DFT results

Crystal & Symmetry & System & Theory & Remark & Result \\
\hline
NdFeNi4 & P-6m2, hexagonal & under 8 GPa & GGA-PBEsol & doubtful & electronic density of states near the Fermi level (within about 0.2 eV) 2.336 states/eV per atom; spin polarisation near the Fermi level 34.89 % \\
WReTe4 & P-6m2, hexagonal & under 1 GPa & rVV10 & - & magnetic moment 0.12 μB/atom \\
MnFeCo2Ni4 & Pmm2, orthorhombic & +2% [100] uniaxial strain, lateral dimensions fixed & GGA-PBEsol & - & magnetic moment 1.44 μB/atom \\
TiAu2 & I4/mmm, tetragonal & - & GGA-PBEsol & - & lowest optical phonon frequency at Γ (imaginary shown as negative) 120.2 cm-1 \\
Al2PAs & R3m, rhombohedral & (0001) plane strained biaxially by -1.5% & GFN1-xTB (tight binding) & - & strain energy per atom 4.605 meV/atom; half-trace of the in-plane stress tensor (compression negative) -2.342 GPa \\
CaTiFe4 & F-43m, cubic & - & MACE-MPA-0 (machine-learned potential) & - & Voigt–Reuss–Hill shear modulus 43.07 GPa; VRH-averaged elastic modulus E 114.4 GPa; C11 153.5 GPa; C12 89.41 GPa; C44 52.51 GPa \\
TiVCo2 & Pmm2, orthorhombic & (001) plane strained biaxially by +2.4% & GGA-PBE & - & unit-cell parameter a 2.768 Å; length of lattice vector b 4.252 Å; lattice constant c 4.309 Å; mass per unit volume 7.093 g cm⁻³; nearest-neighbor distance averaged over all atoms 2.485 Å; shortest bond length from Ti to its first coordination sphere 2.481 Å \\
SrAl2SnO6 & P4/mmm, tetragonal & - & GGA-PBE & - & formation energy -2.33 eV per atom \\
TiO2 (titania) & Pnma, orthorhombic & +2.25% [100]/[010] shear strain & GGA-PBEsol & - & nearest-neighbor distance averaged over all atoms 1.823 Å; shortest bond length from Ti to its first coordination sphere 1.770 Å; largest Ti–ligand distance in the first coordination shell 1.980 Å \\
Si3Ge5 & P-43m, cubic & - & GW (G₀W₀@PBE) & - & calculated Eg^dir 0.961 eV \\
In4C2Sn & R3m, rhombohedral & +4.5% (0001) biaxial strain, out-of-plane dimension fixed & rev-vdW-DF2 & - & nearest-neighbor distance averaged over all atoms 2.556 Å; shortest bond length from Sn to its first coordination sphere 2.946 Å; largest Sn–ligand distance in the first coordination shell 2.946 Å \\
Fe2Co3Ni3 & P4mm & - & PET-OMat-S (machine-learned potential) & - & volume 11.0 Å3/atom \\
Pt3PdGe2Si2 & Pm, monoclinic & (010) plane strained biaxially by +0.75% & r²SCAN & - & volume 15.8 Å3/atom \\
WSSe & - & two-dimensional crystal, biaxial strain ε∥ = +1.5% & GGA-PBE & - & lowest optical phonon frequency at Γ (imaginary shown as negative) 195.5 cm-1 \\
VO (vanadium monoxide) & R-3m, rhombohedral & +0.5% axial strain in the [0001] direction & GGA-PBE & - & largest local spin magnetic moment μ_spin 1.896 Bohr magnetons; strain energy per atom 0.093 meV/atom; uniaxial stress (tension positive) 0.917 GPa \\
SiCO4 & C2, monoclinic & - & SevenNet-0 (machine-learned potential) & - & volume 11.1 Å3/atom \\